1. monoclinic CaGe2Zn3 (001) (No. 12), 13.5 Å film: DFT (r2SCAN) surface energy σ 0.7 J/m²
2. orthorhombic CdMg2Se2Te (100) (No. 36), 13.0 Å film: hybrid DFT (HSE06) surface energy σ 0.4 J/m²
3. monoclinic Ba4Cl4Si (010) (No. 12), 9.3 Å film: PET-MAD-S 1.6+D3(BJ) (machine-learned potential) surface energy σ 0.5 J/m²
4. rhombohedral AuBa2Mg (11-20) (No. 160), 14.2 Å film: PET-OMat-S (machine-learned potential) surface energy σ 0.3 J/m²
5. Mn5Ir (P-62m), (10-10) surface, 3.8 Å film: DFT (LDA) (remark: doubtful: it includes the strain energy of another functional's geometry) surface energy σ 4.1 J/m²
6. cubic NiSb2 (001) (No. 205), 6.2 Å film: BEEF-vdW (remark: doubtful: it includes the strain energy of another functional's geometry) surface energy σ 0.7 J/m²
7. cubic AuCaSnY (110) (No. 216), 10.3 Å film: DFT (LDA) (remark: doubtful: it includes the strain energy of another functional's geometry) surface energy σ 0.9 J/m²
8. orthorhombic Al6Au2Pd (001) (No. 71), 19.0 Å film: r2SCAN+rVV10 (remark: doubtful: it includes the strain energy of another functional's geometry) surface energy σ 1.5 J/m²